DFT results

| crystal | method | remark | segregation energy referenced to the solute's lowest-energy site in bulk Ir (negative values favor segregation) [eV] |
|---|---|---|---|
| Co grain-boundary diffusion in fcc Ir along the Σ5 (210)[001] symmetric tilt boundary | RPBE | the same calculation in r2SCAN missed its lab check | -0.16 |